Crystal & Case & Theory & Remark & Principal ¹¹⁹Sn hyperfine coupling constant of smallest magnitude [MHz] & ¹¹⁹Sn hyperfine A-tensor eigenvalue with the second-largest absolute value [MHz] & tin-119 hyperfine tensor eigenvalue with the largest absolute value [MHz] \\
\hline
tetragonal rutile stannic oxide & V$_\text{Sn}$ defect, charge -3, spin 1/2, about C1 symmetry, nucleus: Sn with 6 O at 2.04 to 2.08 Å, 3.97 Å from the atom with the most spin & HSE06 & the isotropic part lacks core polarization & 20.3 & 21.1 & 21.4 \\